Computed values

According to HSE06, NaPr2OsO6 (P21/c) (remark: 4f levels left out) has a calculated electronic band gap of 2.74 eV.